First-principles data

| Formula | Symmetry | Method | Result |
|---|---|---|---|
| Eu₆RuO₁₂ | #148 | r2SCAN | nearest-neighbour Ru–O distance 1.97 Å; nearest-neighbour Eu–O distance 2.21 Å |
| (NH₄)₂Fe(C₂O₄)Cl₃·2H₂O | #11 | r²SCAN+U+rVV10 | nearest-neighbour H–O distance 0.96 Å; nearest-neighbour N–H distance 1.02 Å; nearest-neighbour C–O distance 1.23 Å; nearest-neighbour Fe–O distance 2.07 Å; nearest-neighbour H–Cl distance 2.27 Å; nearest-neighbour Fe–Cl distance 2.31 Å |
| Y₂Rh₃GaGe₄ | #115 | r2SCAN | nearest-neighbour Rh–Ge distance 2.39 Å; nearest-neighbour Ga–Ge distance 2.56 Å; nearest-neighbour Y–Ge distance 3.16 Å |
| FeRuRhGa | #216 | r2SCAN | nearest-neighbour Fe–Ru distance 2.59 Å; nearest-neighbour Rh–Ga distance 2.59 Å; nearest-neighbour Ru–Ga distance 2.59 Å |
| Hf₂ZrNi₄P₄ | #6 | r2SCAN | nearest-neighbour Ni–P distance 2.26 Å; nearest-neighbour Hf–P distance 2.51 Å; nearest-neighbour Zr–P distance 2.65 Å |
| RbK₂In₃Br₆ | #12 | r²SCAN+rVV10 | nearest-neighbour In–Br distance 3.18 Å; nearest-neighbour K–Br distance 3.23 Å; nearest-neighbour Rb–Br distance 3.35 Å |
| EuBi₃O₄Br₄ | #99 | r²SCAN+rVV10 | nearest-neighbour Bi–O distance 2.30 Å; nearest-neighbour Eu–O distance 2.31 Å; nearest-neighbour Bi–Br distance 3.16 Å; nearest-neighbour Eu–Br distance 3.16 Å |
| MoSe₃SBr | #2 | r²SCAN+rVV10 | nearest-neighbour Se–Se distance 2.31 Å; nearest-neighbour Se–S distance 2.37 Å; nearest-neighbour Mo–S distance 2.41 Å; nearest-neighbour Se–Br distance 2.67 Å |
| Ba₂AgGaS₄ | #14 | r²SCAN+rVV10 | nearest-neighbour Ga–S distance 2.26 Å; nearest-neighbour Ag–S distance 2.50 Å; nearest-neighbour Ba–S distance 3.13 Å |
| Na₆TiBr₈ | #166 | r²SCAN+U+rVV10 | nearest-neighbour Ti–Br distance 2.75 Å; nearest-neighbour Na–Br distance 2.93 Å |
| MgPd₄Zn₂Sn | #123 | r2SCAN | nearest-neighbour Mg–Pd distance 2.71 Å; nearest-neighbour Pd–Sn distance 2.71 Å; nearest-neighbour Pd–Zn distance 2.71 Å |
| ordered W₀.₂₅Mo₀.₇₅Cr | #47 | r2SCAN | nearest-neighbour Mo–Cr distance 2.60 Å; nearest-neighbour W–Cr distance 2.61 Å |
| Zr₂MoCu | #123 | r2SCAN | nearest-neighbour Zr–Mo distance 2.85 Å; nearest-neighbour Zr–Cu distance 2.88 Å |
| FeZn₈ | #139 | r2SCAN | nearest-neighbour Zn–Zn distance 2.66 Å; nearest-neighbour Fe–Zn distance 2.67 Å |
| Y₃NiAl₅ | #189 | r2SCAN | nearest-neighbour Ni–Al distance 2.67 Å; nearest-neighbour Al–Al distance 2.76 Å; nearest-neighbour Y–Ni distance 2.80 Å |
| Ba₈NiIn₂ | #12 | r2SCAN | nearest-neighbour Ba–Ni distance 3.05 Å; nearest-neighbour Ba–In distance 3.56 Å |
| La₅Np₂S₁₂ | #12 | r²SCAN+rVV10 | nearest-neighbour Np–S distance 2.58 Å; nearest-neighbour La–S distance 2.81 Å |
| GdCoGe | #62 | r2SCAN | nearest-neighbour Co–Ge distance 2.48 Å; nearest-neighbour Gd–Co distance 2.88 Å |
| KNpO₂(CO₃) | #194 | r²SCAN+U | nearest-neighbour C–O distance 1.28 Å; nearest-neighbour Np–O distance 1.81 Å; nearest-neighbour K–O distance 3.01 Å |
| Ba₅Zn₂In | #140 | r2SCAN | nearest-neighbour Zn–Zn distance 2.48 Å; nearest-neighbour Ba–Zn distance 3.59 Å; nearest-neighbour Ba–In distance 3.70 Å |
| Sc₃Au₂Zn₉ | #71 | r2SCAN | nearest-neighbour Zn–Zn distance 2.41 Å; nearest-neighbour Au–Zn distance 2.61 Å; nearest-neighbour Sc–Au distance 2.92 Å; nearest-neighbour Sc–Zn distance 2.92 Å |
| FeNb₄S₈ | #12 | r²SCAN+rVV10 | nearest-neighbour Fe–S distance 2.40 Å; nearest-neighbour Nb–S distance 2.44 Å |
| Sr₂Pt₃Zn₄ | #64 | r2SCAN | nearest-neighbour Pt–Zn distance 2.58 Å; nearest-neighbour Sr–Pt distance 3.08 Å |
| MnV₅O₁₂ | #5 | r²SCAN+U | nearest-neighbour V–O distance 1.65 Å; nearest-neighbour Mn–O distance 2.06 Å |